Calculated properties

rev-vdW-DF2//r²SCAN+rVV10 predicts that an inhibitor layer of butylphosphonic acid (bound by BuPO3H2 + OH* → PC4H10O3* + H2O) on amorphous Al2O3 with 7.2×10¹⁴ OH/cm² (1.11 nm² cell) (remark: r2SCAN+rVV10 missed its lab check on layers' densities and losses; one patch of a glass that a learned potential made; the slab has a lower form) has a reaction energy per added molecule (from 5.4 to 6.3 per nm²) of 3.86 eV.